Calculated properties

hexagonal La2O3 (space group P-3m1), Hf on La's site next to interstitial O, charge +2, spin 1/2, about C1 symmetry, nucleus: O with 1 Hf at 2.05 Å and 3 La at 2.43 to 3.03 Å, 2.43 Å from the atom with the most spin
functional: PBEsol on HSE06 geometries
isotropic ¹⁷O HFCC: -29.9 MHz
axial component of the ¹⁷O hyperfine tensor, (A∥ − A_iso)/2: -44.8 MHz
¹⁷O quadrupole coupling constant: -5.12 MHz
integrated spin magnetization in the atom's Voronoi volume: 0.300 electrons

gaseous TiF4(AsH3), name: (arsine)tetrafluorotitanium
functional: binary-encounter-Bethe (BEB) theory on G0W0 levels//ωB97X-D3(BJ)
remark: not checked against measurements
electron-impact total ionization cross section (TICS) at 100 eV: 12.4 Å²
electron-impact total ionization cross section (TICS) at 200 eV: 10.8 Å²
electron-impact total ionization cross section (TICS) at 500 eV: 6.89 Å²
electron-impact total ionization cross section (TICS) at 1000 eV: 4.32 Å²

Sn_2 cluster on β-Si₃N₄(101̄0) with 4.5 NH₂ and 4.5 NH groups per nm², adsorption only, no surface reaction
functional: DFT (PBEsol)
remark: the same calculation in r2SCAN+rVV10 missed its lab check; may include a change of the surface itself
E(heaped or upright) − E(flat-lying): 0.72 eV

loss of one H atom from adsorbed CHCHCHC to the surface, forming CCHCHC* and H*, on Al-terminated Ni₂Al₃(101̄1)
functional: harmonic transition-state theory on rev-vdW-DF2
remark: this method missed its lab check on barriers
log10 k_fwd (s⁻¹) at 200 °C: -2.7
log10 k_fwd (s⁻¹) at 300 °C: 0.1
log10 k_fwd (s⁻¹) at 400 °C: 2.1
log10 of the reverse rate constant in s⁻¹ at 300 °C, per site at unit coverages: 2.1

monoclinic (P21/c) ZrO2 with Sc on 6.25% of the cation sites and H on 3.12% of the anion sites, stress-free, one quasi-random Zr30Sc2O62H2 cell
functional: r2SCAN+rVV10
remark: not checked against measurements
bulk modulus (Voigt–Reuss–Hill average): 187 GPa
isotropic aggregate shear modulus, (GV + GR)/2: 90 GPa

AlN, interstitial N paired with interstitial N (Nᵢ–Nᵢ), charge -1, spin 1/2, about C1 symmetry, nucleus: Al with 5 N at 1.93 to 2.04 Å, 2.04 Å from the atom with the most spin
functional: PBEsol on HSE06 geometries
remark: the isotropic part lacks core polarization
isotropic component of the aluminum-27 hyperfine interaction: 0.58 MHz
²⁷Al dipolar hyperfine coupling b (A∥ = a_iso + 2b): 3.53 MHz

monoclinic ZrO₂, H interstitial defect paired with Ta substituting for Zr (Hᵢ–Ta_Zr), charge +1, spin 1/2, about C1 symmetry, nucleus: Zr with 7 O at 2.05 to 2.28 Å, 3.43 Å from the atom with the most spin
functional: DD-PBE0 on HSE06 geometries
remark: hardly checked against measurements for such a metal; this charge is never the stable one; the isotropic part lacks core polarization
anisotropic component (A∥ − A_iso)/2 of the ⁹¹Zr hyperfine tensor: -0.32 MHz

α-PbO2-type TiO2 with 4 Sb for Ti and 1 Ti vacancy in 12 formula units, stress-free, lowest-energy arrangement identified
functional: r2SCAN+rVV10
remark: this method missed its lab check; the rutile cell can't hold a distortion that may lower it; these methods wrongly put other TiO2 phases below rutile; the α-PbO2-type cell's phonons weren't tested
E_rel (rutile reference): -28.1 meV per formula unit

NbSi₂ (space group P6₂22), Os hopping between interstitial positions
functional: DFT (r2SCAN)
remark: not checked against measurements
energy barrier for migration parallel to [001]: 1.77 eV
Em (3D): 1.97 eV
highest saddle-point energy along the Os diffusion path relative to bulk Os: 4.80 eV

adsorbed magnesium cluster of 2 atoms on single-layer MoSe₂, lowest-lying isomer found, unreacted with the support
functional: HSE06+D3(BJ)//r2SCAN+rVV10
remark: the same calculation in r2SCAN+rVV10 missed its lab check
energy gain per atom on clustering of isolated adatoms (positive if clustering is favourable): 0.20 eV
ΔE for detaching one adatom to infinite separation on the surface: 0.40 eV
average binding energy per atom of the supported cluster, free-atom reference (positive = bound): 0.70 eV

reaction CoCp(CO)2* → Co(CO)2* + (Cp)* on Si-terminated CoSi2(111) precovered with 8.1 H per nm², lateral cell area: 1.49 nm²
functional: optB88-vdW//rev-vdW-DF2
remark: the same calculation in rev-vdW-DF2 missed its lab check on clean surfaces' barriers; the layer has a lower arrangement that the search missed; DFT didn't follow the whole path; it binds differently on the clean surface; the clean surface's value is doubtful
ΔEa,app (covered − clean), with gas-phase reference states: -0.30 eV

low quartz (SiO₂), B interstitial defect (Bᵢ), M_tot = 1 μ_B at q = 0, M_tot = 0 μ_B at q = -1, metastable state at q = 0
functional: hybrid DFT (HSE06)
remark: one charge is never the lowest (negative U); one vibration describes it poorly; such values missed their lab check
electron–phonon coupling strength (Huang–Rhys factor) in charge state 0, from the geometry of charge state -1: 39
accepting-mode phonon energy ħΩ for charge state 0, along the 0/-1 configuration coordinate: 32 meV
electron–phonon coupling strength (Huang–Rhys factor) in charge state -1, from the geometry of charge state 0: 41
accepting-mode phonon energy ħΩ for charge state -1, along the 0/-1 configuration coordinate: 43 meV
emission FWHM at 0 K for hole capture in charge state -1: 0.58 eV

aqueous In–As oxidation reaction between H₂O₂ and the In(OH)₂(H₂O)–AsH₂ molecular cluster model of InAs, 2 more waters included explicitly, 1 mol dm⁻³ etchant, oxidation proceeds stepwise
functional: LC-ωPBE-D3(BJ)/SMD//B3LYP-D4
remark: this method missed its lab check; the change with temperature is unreliable; the metal has fewer neighbors than in many solids, so may react far more easily than its film; the metal may hold too few waters; ωB97M-V's barriers on metals are below measured ones
log10(k_Eyring/s⁻¹) per bond at 80 °C with 1 mol/L etchant: -9.9

Ti(0001) (clean surface), ordered monolayer of the amine C18H39N (R-NH2 → RNH2*, R = octadecyl), 4.49 molecules per square nanometre, with 1 in the computational cell
functional: BEEF-vdW on rev-vdW-DF2 geometries
remark: this kind of calculation missed its lab check; r2SCAN+rVV10's magnetism here may be an artefact; such changes were mostly too negative; without spin, though the layer may be magnetic
work function shift relative to the uncoated surface: -2.64 eV

GaN, Li substituting for Ga paired with Fe substituting for Ga (LiGa–FeGa), lowest-energy configuration for each charge state
functional: hybrid DFT (HSE06)
remark: its two charges lie on unlike sites or axes; not checked against measurements
defect level E(-1/-2) − Ev, hydrostatic strain with ΔV/V₀ = -1.5%: 1.375 eV
defect level E(-1/-2) − Ev, hydrostatic strain with ΔV/V₀ = +1.5%: 1.352 eV
defect level E(-1/-2) − Ev, (001) biaxial strain of -2%: 1.347 eV
defect level E(-1/-2) − Ev, (001) biaxial strain of +2%: 1.257 eV
ε(-1/-2) − E_VBM for the lowest-energy orientation under [100] uniaxial stress at -1% strain: 1.325 eV
ε(-1/-2) − E_VBM for the lowest-energy orientation under [100] uniaxial stress at +1% strain: 1.335 eV

ordered Hf₀.₅Zr₀.₅O₂ (space group Pc), S substituting for O (SO), on the O sublattice with 2 Hf and 1 Zr neighbours, average bond length 2.11 Å, total magnetization 1 μB for q = +3 and 0 μB for q = +2, in a metastable structure at q = +3
functional: HISS
remark: one charge is never the lowest (negative U); the host itself traps this carrier about as well; this method missed its lab check
(3+/2+) thermodynamic transition level above the valence band edge: 0.89 eV
(3+/2+) thermodynamic transition level below the conduction band edge: 5.60 eV